β-Si3N4 (P63/m), Al on Si's site next to C on N's site, charge +1, spin 1/2, on the N site with 3 Si at a mean 1.73 Å, about C1 symmetry, nucleus: N with 3 Si at 1.73 to 1.74 Å, 2.79 Å from the atom with the most spin; DFT-HSE06; ¹⁴N isotropic hyperfine coupling constant 9.51 MHz; nitrogen-14 anisotropic hyperfine parameter (A∥ − a)/2 3.52 MHz; ¹⁴N nuclear quadrupole coupling constant -2.06 MHz; asymmetry parameter η 0.06; local spin population from Voronoi analysis 0.063 electrons; PAW-sphere s spin population of the atom 0.004 electrons